Simulation summary

OH-terminated amorphous SiO2 (4.1 OH nm⁻²), reaction Ru(tmm)(CO)3 → Ru(tmm)(CO)2* + CO (Ru(tmm)(CO)3 = tricarbonyl(trimethylenemethane)ruthenium) at a full inhibitor layer of trimethoxy(propyl)silane (bound by Si(nPr)(OMe)3 + H* → SiC5H13O2* + CH4O; 2.8 per nm²), less one molecule per cell,, 1.45 nm² cell / r²SCAN+rVV10 (remark: an unconfirmed saddle; one patch of a glass that a learned potential made; the slab has a lower form) / reacting Ru-O distance at the transition state: 2.68 Å / reacting Ru-C distance at the transition state: 2.85 Å
amorphous InGaZnO4 (cooled at 270 K/ps), O atom (bonded to 2 In and 2 Zn at 1.91 to 2.34 Å), defect-free, quenched sample 5 / LAK on r²SCAN geometries (remark: such values missed their lab check; a learned potential made the glass) / nuclear quadrupole coupling constant C_Q of ¹⁷O: 3.41 MHz